Computed values

PBEsol predicts that the P21/c monoclinic phase of Hf0.5Zr0.5O2 with La dopants on 12.5% of cation sites and Nb co-dopants on 12.5% (zero stress, one Hf12Zr12La4Nb4O64 special quasirandom structure (SQS)) (remark: not checked against measurements) has a theoretical electronic band gap (counting any defect levels) of 2.75 eV. HSE06 on r2SCAN+rVV10 geometries predicts that the polar Pca2₁ phase of ZrO2 with 6.25 cat.% Gd and compensating vacancies on 1.56% of O sites ((001) film, 0% biaxial strain, Zr30Gd2O63 SQS cell, homogeneous polarization switching via the tetragonal phase) (remark: 4f levels left out) has a theoretical electronic band gap (at the transition state) of 5.29 eV. r2SCAN+rVV10 predicts that the 180° domain wall on (10-10) in wurtzite MgSe (the zigzag inversion boundary IDB*, at -3% biaxial strain across the polar axis) (remark: not checked against measurements; small changes of the gap are unreliable) has a theoretical electronic band gap (of a single domain, on the supercell's k-mesh) of 3.36 eV, a theoretical electronic band gap (with the walls, on the supercell's k-mesh) of 3.40 eV, a valence-band offset relative to a single domain of -0.01 eV and a CBO relative to a single domain of 0.04 eV. HSE06 predicts that (Mg, Nb)-codoped t-ZrO2 (P42/nmc) with dopants on 3.12% and 6.25% of cation sites, respectively (zero stress, one Zr29Nb2MgO64 special quasirandom structure (SQS)) (remark: not checked against measurements) has a theoretical electronic band gap (counting any defect levels) of 5.09 eV. HSE06 on r2SCAN+rVV10 geometries predicts that rutile TiO2 with 1 Ti replaced by Sn in a supercell of 8 formula units ((001)-oriented film under +2% biaxial strain, space group P1) (remark: not checked against measurements) has a theoretical electronic band gap of 3.59 eV. PBEsol gives polar orthorhombic Hf0.5Zr0.5O2 (space group 29) with a cation-site Ce fraction of 6.25% ((001) growth plane, -2% biaxial strain, disorder represented by a single quasi-random Hf15Zr15Ce2O64 supercell) (remark: not checked against measurements) a theoretical electronic band gap (counting any defect levels) of 2.17 eV. LDA predicts that Nd-doped tetragonal (P42/nmc) HfO2 with Nd on 12.5% of cation sites and compensating vacancies on 3.12% of O sites (zero stress, one Hf28Nd4O62 special quasirandom structure (SQS)) (remark: not checked against measurements; the tetragonal cell is distorted, and is tetragonal only on average; 4f levels left out) has a theoretical electronic band gap (counting any defect levels) of 4.13 eV. r2SCAN+rVV10 gives a parallel bilayer of PtS2 on GaS in AbbA CaB stacking (sites lettered from the bottom, anions in capitals, strained to a common lattice) (remark: not checked against measurements) a theoretical electronic band gap of 1.64 eV. LDA gives the polar Pca2₁ phase of HfO2 with 6.25 cat.% Dy and compensating vacancies on 1.56% of O sites (zero stress, one Hf30Dy2O63 special quasirandom structure (SQS)) (remark: not checked against measurements; 4f levels left out) a theoretical electronic band gap (counting any defect levels) of 3.36 eV. HSE06 on r2SCAN+rVV10 geometries gives Ca/Hf co-substituted wurtzite GaN with cation-site fractions of 8.33% Ca and 8.33% Hf (zero stress, single Ga40Ca4Hf4N48 SQS, homogeneous polarization switching via the nonpolar h-BN-like phase) a theoretical electronic band gap (at the transition state) of 2.41 eV. r2SCAN+rVV10 gives Sc-doped wurtzite AlN with Sc on 33.3% of cation sites ((0001) growth plane, -3% biaxial strain, disorder represented by a single quasi-random Al32Sc16N48 supercell) (remark: the same calculation in HSE06 missed its lab check) a theoretical electronic band gap (counting any defect levels) of 3.96 eV. HSE06 on r2SCAN+rVV10 geometries predicts that polar orthorhombic (Pca21) Hf0.5Zr0.5O2 with Ti on 9.38% of the cation sites (stress-free, one quasi-random Zr15Hf14Ti3O64 cell, uniform polarization reversal with oxygen crossing the cation planes, through Pbcm) has a theoretical electronic band gap (at the transition state) of 4.67 eV.